Computed values

When the reaction Ir(MeCp)(chd)* → Ir(MeCp)* + chd* on Ir(211) precovered with 7.7 NH per nm² (1.82 nm² cell, chd: 1,3-cyclohexadiene) is calculated with harmonic transition-state theory on rev-vdW-DF2 (remark: this method missed its lab check on clean surfaces' barriers; an adsorbate's ring lies on the surface, and has nearly left its metal; the barrier may be far too high, as the path may not begin at the reactant's lowest pose; a lower path may have been missed; DFT didn't follow the whole path; may be too fast, as any rise to the separated fragments isn't counted), the base-10 logarithm of the forward reaction rate constant in s⁻¹ at 200 °C is -6.3, the base-10 logarithm of the forward reaction rate constant in s⁻¹ at 300 °C is -2.7 and the base-10 logarithm of the forward reaction rate constant in s⁻¹ at 400 °C is -0.2.